Computed values

Formula  Symmetry  Case  Theory  Remark  Highest zone-center phonon [cm⁻¹]
monoclinic CSi₃  P2/m  -  DFT-PBEsol  without LO-TO splitting  1019
tetragonal MgB₂GeN₄  I4̄2m  -  DFT-PBEsol  without LO-TO splitting  924
tetragonal Rh₂OsTa  P4/mmm  -  DFT-PBEsol  doubtful: differences from other cells or methods may come from unequal k-meshes, smearings or other settings; without LO-TO splitting  226
monoclinic antimony sulfide bromide  C2/m  -  r2SCAN+D3(BJ)  without LO-TO splitting  323
orthorhombic ordered InSe₀.₅S₀.₅  Pmn2₁  -  PET-MAD-S 1.6 (machine-learned potential)  without LO-TO splitting  312
tetragonal Al₂RhNi  I4̄m2  -  DFT-PBEsol  without LO-TO splitting  369
Z phase (CrNbN)  -  under uniaxial strain of +2% in the [001] direction, other dimensions fixed  DFT-r2SCAN  without LO-TO splitting  560
tetragonal Pd₄Ru₂Sc₃Zr₃  I4/mmm  -1.6% equibiaxial strain in (110)  DFT-r2SCAN  without LO-TO splitting  271
tetragonal ordered AlP₀.₂₅As₀.₅Sb₀.₂₅  P4̄m2  -  PET-OMAD-S (machine-learned potential)  without LO-TO splitting  411
tetragonal Rh₆NbV  P4/mmm  -  DFT-PBEsol  without LO-TO splitting  260
cubic Ca₄Po₃Te  Pm3̄m  +3.6% equibiaxial strain in (001)  r2SCAN+D3(BJ)-ATM  without LO-TO splitting  175
hexagonal PbBaSe₂  P6₃/mmc  lattice parameters set to BaCaSe₂ values  HSE12+SOC  without LO-TO splitting  182